| crystal | space group | system | theory | remark | result |
|---|---|---|---|---|---|
| Nb₃WO₈ | Pm3̄m, cubic | +1.6% uniaxial strain along [111] | r2SCAN | - | lattice parameter along the a axis 4.960 Å; calculated density 8.040 g/cm³; mean nearest-neighbour (NN) spacing 2.117 Å; minimum distance from W to its nearest neighbors 2.101 Å; longest center-to-vertex distance in the W coordination polyhedron 2.116 Å; ⟨ε⊥⟩ -0.656 % |
| InGa₄AlNP₅ | Cm, monoclinic | - | PBEsol | - | bulk modulus K 90 GPa |
| CdHg3SSe2Te | Cm | - | HSE06 | - | harmonic mean of the directional hole effective masses 0.085 m_e; Cd₄SSe₂Te–Hg₄SSe₂Te mixing energy (I4̄2m endmembers as reference) 0.885 meV per atom |
| VS₂ | P6₃mc, hexagonal | - | r2SCAN+D3(BJ) | doubtful | mean atomic volume 18 Å3/atom |
| Li₂ZnSnSe₂Te₂ | C2, monoclinic | - | PET-OMat-S (machine-learned potential) | - | E_form -0.7 eV/atom |
| ZrPt₂S₆ | C2/m, monoclinic | - | r2SCAN+D3(BJ) | - | average distance from the Zr site to its 6 nearest neighbors 2.556 Å |
| ZrNbWPd | Immm, orthorhombic | -2% uniaxial strain along [010] | OFR2 | - | DOS near EF (about ±0.2 eV) 0.750 states/eV per atom |
| KAsF₆ | R3̄, rhombohedral | +3% uniaxial strain along [0001] | HSE06 | - | calculated direct band gap 8.132 eV |
| TaCu₂Al₃ | P4/mmm, tetragonal | on the lattice of TaCu2Zn3 | M06-SX | - | DOS near EF (about ±0.2 eV) 0.202 states/eV per atom |
| MnFe₇ | Fm3̄m, cubic | on the lattice of MnNi7 | HSE03 | - | DOS near EF (about ±0.2 eV) 0.482 states/eV per atom; spin polarization near EF -55.57 %; largest on-site spin moment 3.669 Bohr magnetons |
| SiGe | P3̄m1, trigonal | -0.75% biaxial strain in the (0001) plane | PET-OMat-S (machine-learned potential) | - | E_strain 1.437 meV per atom; average of the two in-plane principal stresses (tension taken as positive) -1.412 GPa |
| Pb4SSe2Te | C2/m | - | HSE06 | - | mean atomic volume 30 Å3/atom |